First-principles data

formula	symmetry	system	method	result
ordered Sc0.125Al0.875N	Cm	Fe atom occupying an Al lattice site, chemically ordered alloy, 2a site, 4 N neighbors, mean bond length 1.91 Å	DD-RSH-CAM	nearest-neighbour distance dNN of Fe (neighbour: N), charge +2 1.89 Å; off-center distance of the Fe dopant, charge state +2 0.10 Å; nearest-neighbour distance dNN of Fe (neighbour: N), charge +1 1.92 Å; off-center distance of the Fe dopant, charge state +1 0.07 Å; nearest-neighbour distance dNN of Fe (neighbour: N), charge 0 1.94 Å; off-center distance of the Fe dopant, charge state 0 0.00 Å
wurtzite AlN	-	Fe atom occupying an Al lattice site	r2SCAN	nearest-neighbour distance dNN of Fe (neighbour: N), charge -1 2.02 Å; off-center distance of the Fe dopant, charge state -1 0.01 Å
hexagonal BN	-	interstitial Fe	r²SCAN+rVV10	nearest-neighbour distance dNN of Fe (neighbour: N), charge +1 2.28 Å; nearest-neighbour distance dNN of Fe (neighbour: B), charge 0 2.25 Å
wurtzite InN	-	Fe atom occupying an In lattice site	r2SCAN	nearest-neighbour distance dNN of Fe (neighbour: N), charge 0 1.97 Å; off-center distance of the Fe dopant, charge state 0 0.01 Å